Calculated properties

At the r2SCAN+rVV10 with HSE06 band edges level, Li<sub>Cd</sub> in Mg<sub>2</sub>CdTe<sub>3</sub> (Cc, #9) (remark: further charges may be stable) shows a 0–0 transition energy for electron capture starting from charge state 0 of 2.15 eV, a reorganisation energy λ for electron capture by a centre of charge 0 of 0.40 eV, a mean energy of the phonons coupled to electron capture by a center of charge 0 of 23 meV, a lower bound on the Huang–Rhys factor S for electron capture in charge state 0 of 17.7, a classical energy barrier to non-radiative electron capture by the defect in charge state 0 of 1.92 eV and a PL band maximum ħω_max for radiative capture of a CBM electron in charge state 0 of 1.75 eV.
At the DFT-r2SCAN level, the (10-10) surface of Zr6FeTe2 (P-62m) (ending in Zr over Te) shows an E<sub>surf</sub> of 1.13 J m⁻².
At the DFT-r2SCAN level, CaBe2Ge2-type LaPt<sub>2</sub>Ge<sub>2</sub>(101) surface (top layer a half layer of La, then PtGe) shows an E<sub>surf</sub> of 1.19 J m⁻².
According to r2SCAN+rVV10, La2NI2Br (C2/m) has a formation energy per atom of -1.94 eV per atom.